CCo2Cr2 (space group R-3m, #166) by vdW-DF2 -> net magnetic moment 0.56 μB/atom